Simulation summary

Q: What does r2SCAN give for Hf2CSb(11-20) surface [R-3m] (t_film = 6.8 Å)?
A: The surface energy is 1.73 J/m².

Q: What does HSE06 give for the (10-10) surface of Sc3RhIn3Sn2 [P-62m] (6.3 Å film)?
A: The calculated energy band gap is 0.00 eV.

Task: estimate the LDA result for SnZnSSe [P3m1] (remark: doubtful: it includes the strain energy of another functional's geometry).
Answer: E_form -0.48 eV per atom

Task: estimate the r²SCAN+SOC result for Sc2AsSe(11-20) surface [R-3m] (t_film = 9.5 Å) (remark: doubtful: it includes the strain energy of another functional's geometry).
Answer: surface energy 1.21 J/m²